DFT results

With r2SCAN, we obtain for a (10-1)-oriented surface of Sr2Br3F13 (P-1, triclinic) a surface energy per unit area of 0.10 J/m^2. With HSE06, we obtain for BeGeN2 (P-4m2, tetragonal) an atomic volume of 9.1 Å³/atom.